Calculated properties

With r2SCAN meta-GGA, we obtain for InGa2AlAs4 (space group I-4) an E_f of -0.5 eV atom⁻¹. With HSE06 hybrid DFT, we obtain for Al2Ga2SbAs3 (space group Pmm2) (+1.5% biaxial strain parallel to (001)) a maximum first-shell Sb–neighbour separation r_max of 2.627 Å and a (001) out-of-plane strain of -1.382 %.